m-ZrO2 (-111) slab in vacuum (P21/c, 6 cation layers), no adsorbates, 1 Sn_Zr per 44 Å² supercell, dopants in the outermost cation plane by r2SCAN on r2SCAN+rVV10 geometries (remark: the same calculation in r2SCAN+rVV10 missed its lab check) => segregation energy from the film's middle (negative if favorable) -0.316 eV per Sn